Computed values

| crystal | symmetry | case | method | remark | result |
|---|---|---|---|---|---|
| gaseous SbH2(OiPr) | - | name: dihydrido(isopropoxo)antimony | B2GP-PLYP-D3(BJ)//ωB97X-D3(BJ) | not checked against measurements | first vertical ionization energy 9.82 eV; electron affinity (adiabatic) 0.05 eV; vertical electron detachment energy of the anion 1.48 eV |
| isolated O adatom on an unsupported 1T-HfS2 monolayer | - | - | dielectric-dependent range-separated hybrid r²SCAN | the same atoms are lower as another defect; one charge is never the lowest in HSE06 (negative U); such values missed their lab check | trap level Et − Ev (+/2+) 0.58 eV; trap depth Ec − Et (+/2+) 2.47 eV; CTL (+2/+1) w.r.t. vacuum -6.91 eV; trap level Et − Ev (0/+) 0.45 eV; trap depth Ec − Et (0/+) 2.61 eV; CTL (+1/0) w.r.t. vacuum -7.05 eV |
| the gas-phase dissociative electron attachment e⁻ + TeO2 → TeO⁻ + O | - | - | r²SCAN-D4//ωB97X-D3(BJ) | not checked against measurements | thermochemical onset at 0 K 2.14 eV |
| N dangling bond with three Al back bonds close to the interface of Al2O3 on (0001) Al0.25Ga0.75N | - | 1.1 Å into the Al0.25Ga0.75N from interface 2, the N face, (000-1), of Al0.25Ga0.75N against Al2O3, total charge 0, reaction: N• + H2 → N-H + H | LC-ωPBE | one path at one site in one model; the start was held apart, and is no minimum; the H2 is bound to the site; the released atom ends up bonded, not free; not checked against measurements | EFS − EIS -0.89 eV |
| amorphous SiO2 with 4.1 OH per nm² | - | reaction O-H* + TiBr4 → O-TiBr3* + HBr, 1.45 nm² cell, gas at 10 Pa | transition-state theory on optB88-vdW//r²SCAN+rVV10 | r2SCAN+rVV10 missed its lab check on sticking probabilities; a higher saddle may lie on the way; a lower path may exist; one patch of a glass that a learned potential made; the adsorbed and transition states count from slightly different forms of the surface; the slab has a lower form | log10 of the net rate per site in s⁻¹ at 150 °C, for this reaction in the absence of competing ones 2.0; log10 of the net rate per site in s⁻¹ at 250 °C, for this reaction in the absence of competing ones 1.4; log10 of the net rate per site in s⁻¹ at 350 °C, for this reaction in the absence of competing ones 1.0; log10 of the net rate per site in s⁻¹ at 450 °C, for this reaction in the absence of competing ones 0.8 |
| solid Zr(C14H25N2)2(NEt2)2 (C14H25N2 has SMILES CC(=NC1CCCCC1)[N-]C1CCCCC1) | - | molecular solid crystallizing in P21/c, primitive cell containing 4 formula units | rev-vdW-DF2 | - | ⟨Zr–N⟩ 2.235 Å; shortest intermolecular H···H distance 2.04 Å; shortest intermolecular carbon–hydrogen contact distance 2.73 Å; shortest intermolecular C···C distance 3.56 Å |
| (NH2 + H)/AlN(10-10) at full coverage (one NH2 atop each surface Al, one H atop each surface N) | - | band of the rock of NH2 bonded to Al (mixed with the Al-N stretch of NH2 bonded to Al; motion of the slab's own bonds; 7 modes per cell) at the reacting site before the step N-H* + HfCl4 → N-HfCl3* + HCl, lateral cell size 0.9 nm² | HSE06-D3(BJ) | not checked against measurements | IR intensity per cell with the field normal to the surface 82 km/mol |
| fivefold site on the (100) surface of ScF3 | - | reaction ScCl2* + F* + HCl(g) → ScCl3* + HF(g) at a top Sc atom (originally bonded to 5 F), lateral cell area of 1.62 nm² | RPBE//r²SCAN+rVV10 | not checked against measurements; a state may be metastable | ligand uptake energy (negative = exothermic) 0.83 eV |
| [Fe(CN)5(H2O)]2- (solvent: water) | - | octahedral, doublet, ligand bound by 5 C; ligand, in any protonation state: cyanide | ωB97M-V/SMD//B3LYP-D4 with no outer waters | - | lowest Wiberg bond order from Fe to the ligand's C 0.47; highest Wiberg bond order from Fe to the ligand's C 0.63; WBI(Fe–OH₂) 0.22 |
| amorphous Ga-Zn oxide (Ga:Zn = 1:2) | - | O atom (bonded to 1 Ga and 2 Zn; 2.95 Å from the defect) at interstitial H (charge +1; as a hydroxyl; nearest metals Zn at 2.3 Å, Ga at 2.4 Å, Ga at 2.8 Å, Zn at 3.0 Å and Zn at 3.1 Å) | r²SCAN | such values missed their lab check; a learned potential made the glass; includes a lasting rearrangement of the glass | ¹⁷O quadrupolar coupling constant C_Q 4.67 MHz; asymmetry parameter of the nuclear quadrupole interaction 0.12 |
| H/Si(100)-(2×1) at 1 ML coverage (one H on each dimerized Si) | - | band of the rock of CH3 bonded to C (mixed with the C-C stretch of CH3 bonded to C; rock of CH3 bonded to N; the 2nd highest in wavenumber of 4 such; 4 modes per cell) at the reacting site after the step Si-H* + Hf(NEtMe)4 → Si-Hf(NEtMe)3* + HNEtMe, lateral cell size 1.2 nm² | rev-vdW-DF2 | the product may have lower forms | intensity-weighted average harmonic wavenumber 1048 cm-1 |
| amorphous InGaZnO4 with one O atom replaced by F | - | O site, originally CN = 3 with r(O–Ga) = 1.84, 1.88 Å and r(O–Zn) = 2.03 Å | HSE06 (relaxed in HSE06) | a learned potential made the glass; not checked against measurements; one site in one model | energy of reaction of ½F2 with the oxygen vacancy of charge 0 to give a filled site of charge +1 (Fermi level at the bottom of the conduction band, negative if energetically favourable) -4.03 eV; energy of reaction of ½F2 with the oxygen vacancy of charge +2 to give a filled site of charge +1 (Fermi level at the bottom of the conduction band, negative if energetically favourable) -4.20 eV |
| monoclinic HfO2 | P21/c | interstitial Hf, net spin 1 μB at charge +1 and 0 μB at charge 0, in a metastable form at charge 0 | HISS | - | mass-weighted structural difference ΔQ = (Σ mi ΔR_i²)^½ between charge states +1 and 0 2.60 amu^½ Å; largest single-atom relaxation between charge states +1 and 0 0.15 Å |
| SiGe (F-43m) with Sb replacing 0.926% of the Si atoms (2.2×10²⁰ cm⁻³) | - | non-SOC calculation, ordered alloy host at its undoped r2SCAN lattice constants, periodic neutral impurity array | LAK on r²SCAN geometries | not checked against measurements | band velocity at the Fermi surface normalized to the undoped band's (corrected for the dopant array's band folding) 1; unfolded spectral weight at the Fermi level 94 %; site-projected band weight on Sb (Fermi surface) 2.7 %; band weight on replaced host atom (undoped, at FS) 0.4 % |
| gas-phase dissociative electron attachment e⁻ + borazine → H5B3N3⁻ (SMILES [B]1NBNBN1) + H | - | - | B2GP-PLYP-D3(BJ)//ωB97X-D3(BJ) | not checked against measurements | thermochemical onset at 0 K 4.39 eV |
| gas-phase dissociation GeMe(OMe)⁺ → Ge(OMe) + CH3⁺ | - | - | ωB97M-V//ωB97X-D3(BJ) | not checked against measurements | ΔE_diss(0 K) 4.29 eV |
| elementary step SiHN(CH3)2* → SiN(CH3)2* + H* on the Ru/Si-terminated (110) surface of RuSi in the CsCl structure type | - | - | optB88-vdW//rev-vdW-DF2 | the same calculation in rev-vdW-DF2 missed its lab check | reaction barrier measured from the adsorbed reactant 0.53 eV |
| amorphous In-Zn mixed oxide with a molar In-to-Zn ratio of 1:1 | - | O atom (bonded to 1 In and 3 Zn; 3.34 Å from the defect) at an O vacancy (charge 0; the missing O was bonded to 1 In and 3 Zn; nearest metals Zn at 1.4 Å, Zn at 1.8 Å, Zn at 1.9 Å, In at 2.3 Å and Zn at 3.0 Å) | r²SCAN | not checked against measurements; a learned potential made the glass; with the core hole its sign may differ | initial-state chemical shift of the O 1s binding energy from its mean in the defect-free film -0.18 eV; initial-state chemical shift of the O 1s XPS binding energy from the same atom's defect-free value -0.02 eV |
| wurtzite GaN doped with Ca on 12.5% of cation sites and charge-compensated by vacancies on 4.17% of the N sites | - | zero external stress, random alloy modelled by one Ga42Ca6N46 SQS | LDA | not checked against measurements | a 3.223 Å; c-axis length 5.167 Å |
| dissociation step *CHCCHCHCHC → *CCHCHCHC + *CH on the (111) facet of Cu | - | - | optB88-vdW//rev-vdW-DF2 | not checked against measurements | ΔE_rxn (species adsorbed separately) 1.25 eV |
| amorphous In-Ga-Zn oxide (In:Ga:Zn = 10:1:1) | - | In atom (neighbours O at 2.08, 2.10, 2.13, 2.14 and 2.42 Å; nearest metal In at 3.16 Å; 3.72 Å from the defect) at interstitial H (charge +1; as a hydroxyl; nearest metals In at 2.6 Å, In at 2.6 Å, In at 3.0 Å, In at 3.1 Å and In at 3.2 Å) | LAK on r²SCAN geometries | such values missed their lab check, which had only other elements; a learned potential made the glass; includes a lasting rearrangement of the glass | nuclear quadrupole interaction constant C_Q(¹¹⁵In) -248 MHz; asymmetry parameter of the nuclear quadrupole interaction 0.68 |
| triclinic molybdenum pentachloride (MoCl5) | P-1, No. 2 | - | rev-vdW-DF2 | has imaginary modes; open d shells are described poorly without a U | ω_max (no LO–TO splitting) 397 cm-1; zero-point vibrational energy (ZPVE) 0.033 eV/atom; vibrational contribution to the molar entropy at 298 K, per mole of formula units 214.0 J/(mol K) |
| initially bare Si0.5Ge0.5(100), with buckled dimers (p(2×2)), after adsorbing 9.8 Br per nm² | - | lateral cell area of 1.23 nm² | r²SCAN+rVV10 | a rebuilt layer, which a real surface needn't reach; from a provisional projection; one random arrangement of the alloy | average ICOHP of intact back bonds to Ge and Si before modification, for surface Si that bonds to 1 added Br -5.29 eV; average ICOHP per intact back bond to Ge or Si on the modified surface, for surface Si coordinated by 1 added Br -5.37 eV |
| hexagonal AlN (layered, basal planes fixed flat) with 12.5% Be cation-site occupancy and a compensating N-site vacancy fraction of 4.17% | - | zero external stress, random alloy modelled by one Al42Be6N46 SQS | HSE06 on r²SCAN+rVV10 geometries | this method missed its lab check | calculated electronic band gap (counting any defect levels) 2.26 eV |
| wz-Al0.83Sc0.17N with a cation-site La concentration of 16.7% | - | zero stress, single Al32Sc8La8N48 SQS, homogeneous polarization switching via the nonpolar h-BN-like phase | r²SCAN+rVV10 | this method missed its lab check; real films switch at far lower fields | homogeneous-switching coercive field from the path's steepest slope, forward 23.4 MV/cm; homogeneous-switching coercive field from the path's steepest slope, backward 33.8 MV/cm |
| pristine Al(111) | - | O atom (in C8H10O2Ru; bonded to C; one of 2 alike) of the adsorbed product of the step Ru(dmbd)(CO)3 → Ru(dmbd)(CO)2* + CO* (dmbd = 2,3-dimethylbutadiene), at a coverage of 0.91/nm² | r²SCAN on r²SCAN+rVV10 geometries | the product may have lower forms | ground-state QTAIM charge of O -1.17 e; q_Bader(O) with the core hole (hole charge included) -0.75 e; adsorbate's uptake of Bader electrons in response to core ionisation (overstates the charge transfer) 0.84 |
| rutile TiO2 | - | (101)-oriented film strained by 25% of its lattice mismatch with IrO2, P21/c phase | r²SCAN+rVV10 | not checked against measurements | strain energy relative to the unstrained cell 0.6 meV per formula unit; mean of the two in-plane principal stresses (tension taken as positive) -0.8 GPa; basal-parameter misfit strain imposed on the film plane (+ tensile, − compressive) -0.60 %; in-plane lattice-mismatch strain via c (negative if compressive) 1.78 % |
| β-silicon nitride | P6_3/m, No. 176 | Si self-interstitial, defect charge -1, Cs point symmetry | PBEsol at r²SCAN's lattice | - | Si-N bond distance at the defect site 2.098 Å |
| β-gallium oxide | C2/m, No. 12 | Ta substituting for Ga, Ga(oct) site, q = +2, N_def = 1×10²⁶ m⁻³, 300 K, relaxation-time approx., no scattering by free electrons or holes | PBEsol (partly with r²SCAN force constants) + T-matrix and Boltzmann transport | the same calculation in r2SCAN missed its lab check on dopants that give free carriers; the defect's scattering is probably a little low | phonon frequency at 50% cumulative lattice thermal conductivity 1.9 THz; phonon mean-free-path threshold below which 50% of heat conduction occurs 56 nm |
| hydroxylated monoclinic ZrO2 (-111) surface with a bridging OH density of 4.5 nm⁻² | - | reaction [C6H5N]H* + MoO2Cl2 → [C6H5N]MoO2Cl* + HCl at a full inhibitor layer of aniline (bound by aniline + OH* → C6H6N* + H2O; 2.3 per nm²), less one molecule per cell,, cell footprint 1.33 nm², gas pressure set to 10 Pa | transition-state theory on rev-vdW-DF2//r²SCAN+rVV10 | not checked against measurements; an upper limit; with estimated vibrations | log10 of the net rate per site in s⁻¹ at 250 °C, for this reaction in the absence of competing ones 4.2; log10 of the net rate per site in s⁻¹ at 400 °C, for this reaction in the absence of competing ones 4.2; log10 of the net rate per site in s⁻¹ at 550 °C, for this reaction in the absence of competing ones 4.1 |
| TiSi | Pnma | F trapped at a vacancy of Ti | r²SCAN+rVV10 on rescaled r²SCAN geometries | not checked against measurements | log₁₀ cv for 50% F trapping at 100 °C (cv in vacancies per host atom) -20.3; log₁₀ cv for 50% F trapping at 400 °C (cv in vacancies per host atom) -11.6; log₁₀ cv for 50% F trapping at 800 °C (cv in vacancies per host atom) -7.6 |
| (111) facet of NiSi, Ni/Si-terminated, with adsorbed N(CH3)2 | - | simulation cell of 1.16 nm² in the surface plane | rev-vdW-DF2 | - | Φ at 0.9 adsorbates per nm² 4.46 eV; Bader net charge per adsorbed species (mean) at 0.9/nm² -0.72 e; Φ at 1.7 adsorbates per nm² 4.13 eV; Bader net charge per adsorbed species (mean) at 1.7/nm² -0.73 e; Φ at 2.6 adsorbates per nm² 3.89 eV; Bader net charge per adsorbed species (mean) at 2.6/nm² -0.75 e |